Simulation summary

Task: estimate the HSE06 on r2SCAN geometries result for an O atom (bonded to 2 In and 1 Ga; 2.52 Å from the defect) at an O vacancy (charge 0; the missing O was bonded to 1 In and 2 Zn; nearest metals In at 1.7 Å, Zn at 1.7 Å, Zn at 2.9 Å, Ga at 3.1 Å and Ga at 3.3 Å) in low-density amorphous InGaZnO4 (5.24 g/cm³) (remark: such values missed their lab check; a learned potential made the glass).
Answer: ¹⁷O QCC (C_Q) 4.81 MHz